compound; space group; functional; remark; enthalpy of mixing ΔH_mix from the Pm-3m end members MgSc and NiSc [meV atom⁻¹]
MgNiSc2; P4/mmm; DFT-r2SCAN; doubtful: the cell and its end members may not have kept one structure; 137.8